Simulation summary

We ran RPA@r2SCAN on SrPbS2 (P4/mmm) (remark: doubtful: it includes the strain energy of another functional's geometry) and found that its mixing energy relative to PbS and SrS in the Fm-3m structure is -4.818 meV/atom.
When SrPb$_3$S$_4$ (No. 221) is calculated with LDA (VWN) (remark: doubtful: it includes the strain energy of another functional's geometry), the mixing energy relative to PbS and SrS in the Fm-3m structure is -12.01 meV/atom.